Simulation summary

crystal	case	method	remark	Cl-Mg distance in the product between the atoms that were meant to bond [Å]
MgF2 (110) surface	ligand transfer F* + SiCl4 → Cl* + SiFCl3, which hands Cl to a top Mg atom (originally bonded to 5 F), 1.58 nm² supercell	r2SCAN+rVV10	the ligand ends on another atom	3.77